Calculated properties

formula, symmetry, theory, formation energy [eV/atom]
FrCs2Bi, Fm-3m, r²SCAN+rVV10, -0.52
RbPaSe3, Pm-3m, DFT-r2SCAN, -1.62
CaNbN2, P4/nmm, DFT-r2SCAN, -1.15
La2Os2Zn, C2/c, DFT-r2SCAN, -0.13
LiY2CuTe4, P3m1, r²SCAN+rVV10, -1.27
SrCaSn, P-62m, DFT-r2SCAN, -0.78
Cs2CrVCl6, P42/mcm, r²SCAN+U, -1.81
TlAuI3, C2/m, r²SCAN+rVV10, -0.33